crystal & symmetry & case & functional & remark & result \\
\hline
PuCoAl & P-62m & - & LDA & doubtful & DOS near E$_F$ (about ±0.4 eV) 2.178 states/eV per atom; near-E$_F$ spin polarization 65.86 %; largest on-site spin moment 4.396 μ_B \\
Zr$_4$C$_2$NO & R-3m & neutral V$_{\mathrm{N}}$, 32-atom cell & HSE06 & - & DOS near E$_F$ (about ±0.4 eV) 0.240 states/eV per atom \\
ZrCo2BSi & I4mm & Al substituting for B, 1 in 5 & r2SCAN+SOC & - & DOS near E$_F$ (about ±0.4 eV) 0.475 states/eV per atom \\
SnSi$_6$CGe$_6$ & P1 & neutral V$_{\mathrm{Si}}$ (site 3 of 6), 28-atom cell & PBEsol & doubtful: it relaxed to a cell whose proportions differ from the given one's by over 8% & DOS near E$_F$ (about ±0.4 eV) 0.222 states/eV per atom \\
CaMg$_2$Pt$_9$ & R-3m & neutral V$_{\mathrm{Pt}}$ (12-fold site), 36-atom cell & r2SCAN & - & DOS near E$_F$ (about ±0.4 eV) 0.560 states/eV per atom \\
palladium ditelluride & P-3m1 & B$_{\mathrm{Te}}$, 1 in 18 & LDA & - & DOS near E$_F$ (about ±0.4 eV) 0.495 states/eV per atom \\
Ti$_2$V$_2$C$_3$N & R-3m & neutral N$_{\mathrm{i}}$, 32-atom cell & HSE06 & - & DOS near E$_F$ (about ±0.4 eV) 0.274 states/eV per atom \\
NiAu$_2$Sb$_6$ & P-31m & neutral V$_{\mathrm{Au}}$, 27-atom cell & HSE06 & - & DOS near E$_F$ (about ±0.4 eV) 0.373 states/eV per atom \\
L12 Pt$_3$Sn & Pm-3m & Pd$_{\mathrm{Sn}}$, 1 in 8 & r2SCAN+rVV10 & - & DOS near E$_F$ (about ±0.4 eV) 0.574 states/eV per atom \\
LaFeSi$_2$ & Cmcm & Ge$_{\mathrm{Si}}$ (5-fold site), 1 in 16 & HSE06 & - & DOS near E$_F$ (about ±0.4 eV) 0.366 states/eV per atom \\
Hf$_5$Ge$_3$ & P6$_3$/mcm & Co$_{\mathrm{Ge}}$, 1 in 12 & r2SCAN & - & DOS near E$_F$ (about ±0.4 eV) 0.539 states/eV per atom \\
Ir2Si & Pnma & Sb substituting for Ir (site 1 of 2), 1 in 16 & HISS & - & DOS near E$_F$ (about ±0.4 eV) 0.293 states/eV per atom \\
Ti$_2$NbSi$_2$ & P4/mbm & Sc$_{\mathrm{Ti}}$, 1 in 12 & r2SCAN-L & - & DOS near E$_F$ (about ±0.4 eV) 0.560 states/eV per atom \\
TiTa$_2$Fe$_3$ & P4/mmm & Cu$_{\mathrm{Fe}}$ (14-fold site), 1 in 12 & r2SCAN & doubtful & DOS near E$_F$ (about ±0.4 eV) 0.692 states/eV per atom; near-E$_F$ spin polarization 35.03 %; cell spin magnetic moment 7.403 μ_B; largest on-site spin moment 1.565 μ_B \\
Ba$_2$Pd$_3$AuSn$_4$ & P-4m2 & neutral B$_{\mathrm{i}}$, 30-atom cell & r2SCAN & - & DOS near E$_F$ (about ±0.4 eV) 0.475 states/eV per atom \\
MgRuSi$_4$ & Fmmm & neutral Si$_{\mathrm{i}}$, 24-atom cell & MN12-L & doubtful: the cell, or its vacuum, may be too small for this result & DOS near E$_F$ (about ±0.4 eV) 0.179 states/eV per atom \\
L12 Ni3Fe & Pm-3m & Be substituting for Ni, 1 in 24 & HSE03 & - & DOS near E$_F$ (about ±0.4 eV) 0.278 states/eV per atom; near-E$_F$ spin polarization -17.57 %; largest on-site spin moment 3.495 μ_B \\
GdLaO$_2$ & R-3m & - & rMS-RPBEl & - & DOS near E$_F$ (about ±0.4 eV) 0.394 states/eV per atom; near-E$_F$ spin polarization -2.93 %; largest on-site spin moment 6.782 μ_B \\
Sc2TiNi9 & P4/mmm & - & r2SCAN & - & DOS near E$_F$ (about ±0.4 eV) 0.833 states/eV per atom \\
Mn$_4$SnSb$_3$ & P-6m2 & neutral V$_{\mathrm{Mn}}$ (next to 2 Mn and 6 Sb), 32-atom cell & PBEsol & - & DOS near E$_F$ (about ±0.4 eV) 0.704 states/eV per atom; near-E$_F$ spin polarization -22.40 %; cell spin magnetic moment 41.01 μ_B; largest on-site spin moment 2.997 μ_B \\
Zn$_4$Ag$_3$ & I4/mmm & - & LDA & - & DOS near E$_F$ (about ±0.4 eV) 0.232 states/eV per atom \\
La2CuZn4Al3 & P-4m2 & Cd substituting for Al (4-fold site), 6.67% Cd & PBEsol & - & DOS near E$_F$ (about ±0.4 eV) 0.473 states/eV per atom \\
Ba$_2$IrAgN & P4/mmm & neutral V$_{\mathrm{Ba}}$, 30-atom cell & PBEsol & - & DOS near E$_F$ (about ±0.4 eV) 0.380 states/eV per atom \\
6R-TaS2 & R3m & - & r2SCAN+rVV10 & - & DOS near E$_F$ (about ±0.4 eV) 0.508 states/eV per atom \\
TaCrN & P31m & O$_{\mathrm{N}}$ (site 2 of 2), 1 in 9 & rev-vdW-DF2 & - & DOS near E$_F$ (about ±0.4 eV) 0.763 states/eV per atom \\
RhPt2Cu5 & I4/mmm & neutral Rh-on-Cu antisite (next to 6 Cu, 4 Pt and 2 Rh), 32-atom cell & r2SCAN & - & DOS near E$_F$ (about ±0.4 eV) 0.803 states/eV per atom \\
Hf3Co4Ge2Si2 & Immm & neutral Ge-on-Co antisite, 33-atom cell & PBEsol & - & DOS near E$_F$ (about ±0.4 eV) 0.520 states/eV per atom \\
dinickel germanide & P6$_3$/mmc & Mn$_{\mathrm{Ge}}$, 25% Mn & r2SCAN & - & DOS near E$_F$ (about ±0.4 eV) 0.606 states/eV per atom; near-E$_F$ spin polarization -11.20 %; cell spin magnetic moment 5.228 μ_B; largest on-site spin moment 3.705 μ_B \\
C15 NbCo2 & Fd-3m & - & TM & - & DOS near E$_F$ (about ±0.4 eV) 1.509 states/eV per atom \\
GdPd$_2$O$_4$ & I4$_1$/a & neutral C$_{\mathrm{i}}$, 28-atom cell & HSE06 & - & DOS near E$_F$ (about ±0.4 eV) 0.047 states/eV per atom; near-E$_F$ spin polarization 56.84 %; largest on-site spin moment 6.935 μ_B \\
Sr$_2$Zn$_3$Al$_4$Si & P-4m2 & neutral Al$_{\mathrm{i}}$, 30-atom cell & r2SCAN & - & DOS near E$_F$ (about ±0.4 eV) 0.296 states/eV per atom \\
ScPt7 & Fm-3m & Pd substituting for Pt (next to 10 Pt and 2 Sc), 1 in 28 & HISS & - & DOS near E$_F$ (about ±0.4 eV) 0.673 states/eV per atom \\